{"compound": "MoN", "space_group": "Pnma", "system": "dissolved Cu, element-rich limits at μi = μi(pure element) or where a vacancy formation energy reaches zero, other compounds neglected", "method": "optB86b-vdW on r2SCAN geometries", "remark": "not checked against measurements; the perfect host can distort, which makes this less sure; this route is in doubt", "activation energy for interstitial diffusion at equilibrium under Mo-rich conditions, referenced to the most stable site [eV]": 6.06, "activation energy for interstitial diffusion at equilibrium under N-rich conditions, referenced to the most stable site [eV]": 7.14}
{"compound": "Ta2N", "space_group": "P-31m", "system": "dissolved Au, element-rich limits at μi = μi(pure element) or where a vacancy formation energy reaches zero, other compounds neglected", "method": "DFT (r2SCAN)", "remark": "not checked against measurements", "activation energy for interstitial diffusion at equilibrium under Ta-rich conditions, referenced to the most stable site [eV]": 5.43, "activation energy for interstitial diffusion at equilibrium under N-rich conditions, referenced to the most stable site [eV]": 6.97}
{"compound": "Ta2C", "space_group": "P-3m1", "system": "dissolved Mo, element-rich limits at μi = μi(pure element) or where a vacancy formation energy reaches zero, other compounds neglected", "method": "DFT (r2SCAN)", "remark": "not checked against measurements", "activation energy for interstitial diffusion at equilibrium under Ta-rich conditions, referenced to the most stable site [eV]": 9.45, "activation energy for interstitial diffusion at equilibrium under C-rich conditions, referenced to the most stable site [eV]": 10.55}
{"compound": "TiN", "space_group": "Fm-3m", "system": "dissolved Au, element-rich limits at μi = μi(pure element) or where a vacancy formation energy reaches zero, other compounds neglected", "method": "PBEsol on r2SCAN geometries", "remark": "not checked against measurements", "activation energy for interstitial diffusion at equilibrium under Ti-rich conditions, referenced to the most stable site [eV]": 8.33, "activation energy for interstitial diffusion at equilibrium under N-rich conditions, referenced to the most stable site [eV]": 8.87}
{"compound": "WC", "space_group": "P-6m2", "system": "dissolved Si, element-rich limits at μi = μi(pure element) or where a vacancy formation energy reaches zero, other compounds neglected", "method": "optB86b-vdW on r2SCAN geometries", "remark": "not checked against measurements", "activation energy for interstitial diffusion at equilibrium under W-rich conditions, referenced to the most stable site [eV]": 5.19, "activation energy for interstitial diffusion at equilibrium under C-rich conditions, referenced to the most stable site [eV]": 4.70}
{"compound": "IrO2", "space_group": "P42/mnm", "system": "dissolved Al, element-rich limits at μi = μi(pure element) or where a vacancy formation energy reaches zero, other compounds neglected", "method": "PBEsol on r2SCAN geometries", "remark": "not checked against measurements", "activation energy for interstitial diffusion at equilibrium under Ir-rich conditions, referenced to the most stable site [eV]": 5.34, "activation energy for interstitial diffusion at equilibrium under O-rich conditions, referenced to the most stable site [eV]": 7.99}
{"compound": "TiSi2", "space_group": "Fddd", "system": "dissolved Pt, element-rich limits at μi = μi(pure element) or where a vacancy formation energy reaches zero, other compounds neglected", "method": "RPBE on r2SCAN geometries", "remark": "not checked against measurements", "activation energy for interstitial diffusion at equilibrium under Ti-rich conditions, referenced to the most stable site [eV]": 2.77, "activation energy for interstitial diffusion at equilibrium under Si-rich conditions, referenced to the most stable site [eV]": 2.98}
{"compound": "WSi2", "space_group": "I4/mmm", "system": "dissolved Ag, element-rich limits at μi = μi(pure element) or where a vacancy formation energy reaches zero, other compounds neglected", "method": "RPBE on r2SCAN geometries", "remark": "not checked against measurements; may not be converged with the cell's size; this route is in doubt", "activation energy for interstitial diffusion at equilibrium under W-rich conditions, referenced to the most stable site [eV]": 7.34, "activation energy for interstitial diffusion at equilibrium under Si-rich conditions, referenced to the most stable site [eV]": 6.89}
{"compound": "Zr", "space_group": "P63/mmc", "system": "dissolved Ru", "method": "DFT (r2SCAN)", "remark": "this method missed its lab check", "equilibrium activation enthalpy of interstitial diffusion, with its most stable site as the zero of energy [eV]": 0.81}
{"compound": "Nb2N", "space_group": "P-31m", "system": "dissolved Ni, element-rich limits at μi = μi(pure element) or where a vacancy formation energy reaches zero, other compounds neglected", "method": "RPBE on r2SCAN geometries", "remark": "not checked against measurements", "activation energy for interstitial diffusion at equilibrium under Nb-rich conditions, referenced to the most stable site [eV]": 2.40, "activation energy for interstitial diffusion at equilibrium under N-rich conditions, referenced to the most stable site [eV]": 3.62}
{"compound": "CoSi2", "space_group": "Fm-3m", "system": "dissolved Al, element-rich limits at μi = μi(pure element) or where a vacancy formation energy reaches zero, other compounds neglected", "method": "PBEsol on r2SCAN geometries", "remark": "not checked against measurements", "activation energy for interstitial diffusion at equilibrium under Co-rich conditions, referenced to the most stable site [eV]": 4.32, "activation energy for interstitial diffusion at equilibrium under Si-rich conditions, referenced to the most stable site [eV]": 3.45}
{"compound": "HfC", "space_group": "Fm-3m", "system": "dissolved Cu, rich limits set by the pure elements or spontaneous vacancies, ignoring other compounds", "method": "optB86b-vdW on r2SCAN geometries", "remark": "not checked against measurements", "activation energy for interstitial diffusion at equilibrium under Hf-rich conditions, referenced to the most stable site [eV]": 5.06, "activation energy for interstitial diffusion at equilibrium under C-rich conditions, referenced to the most stable site [eV]": 3.64}
{"compound": "TiB2", "space_group": "P6/mmm", "system": "dissolved Mo, element-rich limits at μi = μi(pure element) or where a vacancy formation energy reaches zero, other compounds neglected", "method": "PBEsol on r2SCAN geometries", "remark": "not checked against measurements; may not be converged with the cell's size; this route is in doubt", "activation energy for interstitial diffusion at equilibrium under Ti-rich conditions, referenced to the most stable site [eV]": 11.79, "activation energy for interstitial diffusion at equilibrium under B-rich conditions, referenced to the most stable site [eV]": 15.18}
{"compound": "Ti2N", "space_group": "P42/mnm", "system": "dissolved Li, element-rich limits at μi = μi(pure element) or where a vacancy formation energy reaches zero, other compounds neglected", "method": "RPBE on r2SCAN geometries", "remark": "not checked against measurements; this route is in doubt", "activation energy for interstitial diffusion at equilibrium under Ti-rich conditions, referenced to the most stable site [eV]": 1.68, "activation energy for interstitial diffusion at equilibrium under N-rich conditions, referenced to the most stable site [eV]": 3.46}
{"compound": "ZrN", "space_group": "Fm-3m", "system": "dissolved Si, rich limits set by the pure elements or spontaneous vacancies, ignoring other compounds", "method": "DFT (r2SCAN)", "remark": "not checked against measurements; this route is in doubt", "activation energy for interstitial diffusion at equilibrium under Zr-rich conditions, referenced to the most stable site [eV]": 7.78, "activation energy for interstitial diffusion at equilibrium under N-rich conditions, referenced to the most stable site [eV]": 7.52}
{"compound": "TaC", "space_group": "Fm-3m", "system": "dissolved Ti, element-rich limits at μi = μi(pure element) or where a vacancy formation energy reaches zero, other compounds neglected", "method": "DFT (r2SCAN)", "remark": "not checked against measurements", "activation energy for interstitial diffusion at equilibrium under Ta-rich conditions, referenced to the most stable site [eV]": 11.55, "activation energy for interstitial diffusion at equilibrium under C-rich conditions, referenced to the most stable site [eV]": 12.18}
{"compound": "ZrB2", "space_group": "P6/mmm", "system": "dissolved Cu, element-rich limits at μi = μi(pure element) or where a vacancy formation energy reaches zero, other compounds neglected", "method": "optB86b-vdW on r2SCAN geometries", "remark": "not checked against measurements; may not be converged with the cell's size; this route is in doubt", "activation energy for interstitial diffusion at equilibrium under Zr-rich conditions, referenced to the most stable site [eV]": 8.08, "activation energy for interstitial diffusion at equilibrium under B-rich conditions, referenced to the most stable site [eV]": 7.23}
{"compound": "V2N", "space_group": "P-31m", "system": "dissolved Al, element-rich limits at μi = μi(pure element) or where a vacancy formation energy reaches zero, other compounds neglected", "method": "optB86b-vdW on r2SCAN geometries", "remark": "not checked against measurements", "activation energy for interstitial diffusion at equilibrium under V-rich conditions, referenced to the most stable site [eV]": 5.29, "activation energy for interstitial diffusion at equilibrium under N-rich conditions, referenced to the most stable site [eV]": 6.93}
{"compound": "Mo2C", "space_group": "Pbcn", "system": "dissolved Co, rich limits set by the pure elements or spontaneous vacancies, ignoring other compounds", "method": "RPBE on r2SCAN geometries", "remark": "not checked against measurements; this route is in doubt", "activation energy for interstitial diffusion at equilibrium under Mo-rich conditions, referenced to the most stable site [eV]": 3.32, "activation energy for interstitial diffusion at equilibrium under C-rich conditions, referenced to the most stable site [eV]": 3.59}
{"compound": "HfN", "space_group": "Fm-3m", "system": "dissolved Li, element-rich limits at μi = μi(pure element) or where a vacancy formation energy reaches zero, other compounds neglected", "method": "RPBE on r2SCAN geometries", "remark": "not checked against measurements", "activation energy for interstitial diffusion at equilibrium under Hf-rich conditions, referenced to the most stable site [eV]": 6.37, "activation energy for interstitial diffusion at equilibrium under N-rich conditions, referenced to the most stable site [eV]": 7.14}
{"compound": "Hf", "space_group": "P63/mmc", "system": "dissolved Ru", "method": "RPBE on r2SCAN geometries", "remark": "the same calculation in r2SCAN missed its lab check; this route is in doubt", "equilibrium activation enthalpy of interstitial diffusion, with its most stable site as the zero of energy [eV]": 1.76}
{"compound": "TaSi2", "space_group": "P6222", "system": "dissolved Na, element-rich limits at μi = μi(pure element) or where a vacancy formation energy reaches zero, other compounds neglected", "method": "PBEsol on r2SCAN geometries", "remark": "not checked against measurements", "activation energy for interstitial diffusion at equilibrium under Ta-rich conditions, referenced to the most stable site [eV]": 5.12, "activation energy for interstitial diffusion at equilibrium under Si-rich conditions, referenced to the most stable site [eV]": 5.54}
{"compound": "Ti5Si3", "space_group": "P63/mcm", "system": "dissolved Ta, rich limits set by the pure elements or spontaneous vacancies, ignoring other compounds", "method": "optB86b-vdW on r2SCAN geometries", "remark": "not checked against measurements", "activation energy for interstitial diffusion at equilibrium under Ti-rich conditions, referenced to the most stable site [eV]": 3.44, "activation energy for interstitial diffusion at equilibrium under Si-rich conditions, referenced to the most stable site [eV]": 4.68}
{"compound": "Mo2N", "space_group": "I41/amd", "system": "dissolved W, element-rich limits at μi = μi(pure element) or where a vacancy formation energy reaches zero, other compounds neglected", "method": "DFT (r2SCAN)", "remark": "not checked against measurements; the host's order may not be its lowest; the perfect host can distort, which makes this less sure; a lower, rearranged form of the interstitial may be missing; this route is in doubt", "activation energy for interstitial diffusion at equilibrium under Mo-rich conditions, referenced to the most stable site [eV]": 8.20, "activation energy for interstitial diffusion at equilibrium under N-rich conditions, referenced to the most stable site [eV]": 8.22}